Simulation summary

1. potassium telluride (K2Te3) (Pnma), Bi(Te) (6-fold site), 1 of 24 replaced: MS1 total spin moment per cell 0.996 μB, highest spin magnetic moment among all atomic sites 0.290 μB
2. Cs2CdNiF6 (Fm-3m), neutral F vacancy, 30-atom cell, from the pure elements: r²SCAN (remark: not the ground state) E_f 5.32 eV
3. intermetallic YCu4Zn2 (I4/mmm), (101) surface, 11.6 Å thin film: r²SCAN mean density of states in a window of roughly ±0.2 eV centred on E_F 0.489 states/eV per atom
4. Pd3Ni3Ag2Sn4 (P2/m), neutral Ag vacancy (site 2 of 2), 24-atom cell: r²SCAN mean density of states in a window of roughly ±0.4 eV centred on E_F 0.398 states/eV per atom
5. intermetallic CaNiGa4 (Pmma), Au(Ni), 1 of 4 replaced: r²SCAN mean density of states in a window of roughly ±0.4 eV centred on E_F 0.318 states/eV per atom
6. NbW2S4Te2 (Cm), sheet, 1 layer: r2SCAN+rVV10 formation energy -0.70 eV atom⁻¹
7. yttrium silver tin telluride (YAgSnTe3) (P2_1/m), V(Te)^{0} (next to 2 Sn and 3 Y), 24-atom host supercell: GW (G₀W₀@HSE06) calculated maximum gap around the Fermi energy 0.966 eV, calculated E_LUMO − E_HOMO 0.966 eV
8. strontium calcium palladium antimonide (Sr2CaPd4Sb3) (C222), In(Pd) (site 2 of 3), 1 of 12 replaced: r²SCAN mean density of states in a window of roughly ±0.4 eV centred on E_F 0.386 states/eV per atom
9. CsICl6 (R-3m): LDA (remark: without LO-TO splitting) top zone-centre optical mode 271 cm-1
10. gold bismuth telluride (AuBi2Te) (R-3m), (11-20) surface, 8.3 Å thin film: GGA-PBEsol specific surface energy 0.56 J m-2
11. Zn3Se2Te (Cc): PET-OMAD-S (machine-learned potential) B_0 57 GPa
12. Ti2Pt2Se5Te3 (P3m1), Bi substituting for Te (site 2 of 3), 1 in 9: r2SCAN+D3(BJ) mean density of states in a window of roughly ±0.4 eV centred on E_F 0.443 states/eV per atom, spin polarization ratio near the Fermi energy 12.78 %, total spin moment per cell 0.509 μB, highest spin magnetic moment among all atomic sites 0.186 μB